Simulation summary

r²SCAN+rVV10//rev-vdW-DF2 run on AlH3* → AlH2* + H* on the Al-terminated Al3Ti(110) surface (remark: this method puts whole depositions too far uphill) finished: reaction energy with each species adsorbed separately = 0.07 eV
harmonic transition-state theory on RPBE//rev-vdW-DF2 run on the reaction Ru(tmm)(CO)3* + O* → Ru(tmm)(CO)2* + CO2* on Ru(10-15), tmm: trimethylenemethane (remark: the path may rise further; only an estimate, as no saddle converged) finished: log10 of the forward reaction rate per site in s⁻¹ at unit coverages and 200 °C = -2.0, log10 of the forward reaction rate per site in s⁻¹ at unit coverages and 300 °C = 0.7, log10 of the forward reaction rate per site in s⁻¹ at unit coverages and 400 °C = 2.5, log₁₀(k_−1/s⁻¹), reverse step, per site with θ = 1 for each reacting adsorbate, T = 300 °C = 3.3